## V_O + S near the interface of o-Hf0.5Zr0.5O2(100) on amorphous SiO2, 0.3 Å into the orthorhombic Hf0.5Zr0.5O2 from interface 1
DFT-HSE06 results
remark: one site in one model
net spin magnetic moment in charge state -1: 1 μ_B
closest-neighbor bond length of the S atom, to Si, charge state -1: 2.022 Å
intrinsic atomic orbital (IAO) partial charge of S in charge state -1: -0.40 e
peak single-atom spin from Hirshfeld population analysis, on Zr, in the -1 charge state: 0.67 μ_B

## an O vacancy with added NH near the interface of amorphous SiO2 on amorphous InGaZnO4, 2.2 Å into the amorphous InGaZnO4 from interface 1
DFT-HSE06 results
remark: one site in one model; the passivant doesn't stay bonded at the defect; the defect moves or rebonds away from this site
net spin magnetic moment in charge state +3: 1 μ_B
peak single-atom spin from Hirshfeld population analysis, on N, in the +3 charge state: 0.60 μ_B

## an O vacancy near the interface of amorphous Al2O3 on ZnO(11-20), 2.4 Å into the ZnO from interface 2, at a site bonded to 4 Zn
DFT-HSE06 results
remark: one site in one model
net spin magnetic moment in charge state +2: 0.00 μ_B
d(Zn–Zn), shortest across the vacancy in the +2 charge state: 3.34 Å

## an O vacancy with added N near the interface of Al2SiO5 on GaN(0001), 0.8 Å into the amorphous Al2SiO5 from interface 1, the Ga face, (0001), of GaN against Al2SiO5
DFT-HSE06 results
remark: one site in one model
net spin magnetic moment in charge state +2: 1 μ_B
closest-neighbor bond length of the N atom, to O, charge state +2: 1.385 Å
intrinsic atomic orbital (IAO) partial charge of N in charge state +2: -0.30 e
peak single-atom spin from Hirshfeld population analysis, on N, in the +2 charge state: 0.64 μ_B

## V_Si near the interface of HfO2/SiO2 on Si(001), 1.7 Å into the Si from interface 1, the upper (001) face of Si against SiO2, at a site bonded to 4 Si
DFT-HSE06 results
remark: one site in one model; the defect moves or rebonds away from this site
net spin magnetic moment in charge state +1: 1 μ_B
d(Si–Si), shortest across the vacancy in the +1 charge state: 3.01 Å
peak single-atom spin from Hirshfeld population analysis, on Si, in the +1 charge state: 0.53 μ_B

## Si on Hf's site near the interface of HfO2 on Si(001), 6.2 Å into the amorphous HfO2 from interface 1, the upper (001) face of Si against HfO2, at a site bonded to 6 O
DFT-HSE06 results
remark: one site in one model
net spin magnetic moment in charge state 0: 0.00 μ_B
closest-neighbor bond length of the Si atom, to O, charge state 0: 1.603 Å
intrinsic atomic orbital (IAO) partial charge of Si in charge state 0: 1.67 e

## an As dangling bond (backed by one As, one Ga and one In) with Se in place of the As near the interface of Al2O3 on As-terminated In0.5Ga0.5As(001), 1.3 Å into the In0.5Ga0.5As from interface 2, the lower As-terminated (001) face of In0.5Ga0.5As against Al2O3
DFT-HSE06 results
remark: one site in one model
net spin magnetic moment in charge state -2: 0.00 μ_B
closest-neighbor bond length of the Se atom, to Ga, charge state -2: 2.388 Å
intrinsic atomic orbital (IAO) partial charge of Se in charge state -2: -0.33 e

## one H atom on free-standing monolayer h-BN with a Stone-Wales defect, the relaxed defect's two sides differ, and one is called the upper, where it lands from below
rev-vdW-DF2 on r²SCAN+rVV10 geometries results
remark: the atom heals the defect
net spin moment: 1 μ_B

## O-centered Hf₂O dangling bond near the monolayer MoS2–amorphous HfO2 interface after H addition, 1.2 Å into the amorphous HfO2 from interface 2
HSE06+D3(BJ) results
remark: one site in one model
net spin magnetic moment in charge state 0: 0.00 μ_B

## Hf-site Si with added H close to the a-HfO2/a-InGaZnO4 interface, 2.6 Å into the amorphous HfO2 from interface 1
DFT-HSE06 results
remark: one site in one model
net spin magnetic moment in charge state +3: 0.00 μ_B

## Cu on Si's site near the interface of pseudomorphic Si0.75Ge0.25 on Si(001), 2.0 Å into the Si0.75Ge0.25 from interface 1, at a site bonded to 4 Si
DFT-HSE06 results
remark: one site in one model
net spin magnetic moment in charge state -3: 0.00 μ_B
closest-neighbor bond length of the Cu atom, to Si, charge state -3: 2.245 Å
intrinsic atomic orbital (IAO) partial charge of Cu in charge state -3: 0.65 e

## In on Hf's site near the interface of amorphous HfO2 on amorphous InGaZn4O7, 0.6 Å into the amorphous HfO2 from interface 2, at a site bonded to 7 O
DFT-HSE06 results
remark: one site in one model
net spin magnetic moment in charge state 0: 1 μ_B
closest-neighbor bond length of the In atom, to O, charge state 0: 2.091 Å
intrinsic atomic orbital (IAO) partial charge of In in charge state 0: 1.11 e
peak single-atom spin from Hirshfeld population analysis, on O, in the 0 charge state: 0.50 μ_B